Simulation summary

bare TiN(100), I atom (in H2ISi; bonded to Si, and to Ti of the surface) of the adsorbed product of the step SiH2I2 → SiH2I* + I*, coverage 0.86 per nm²; r2SCAN ΔSCF on r2SCAN+rVV10 geometries (remark: its lab check passed, but had no case like this; the program warned about the relaxation's electronic state; the product may have lower forms); I 3d5/2 binding energy (referenced to the Fermi level, calibrated to one measured line): 620.25 eV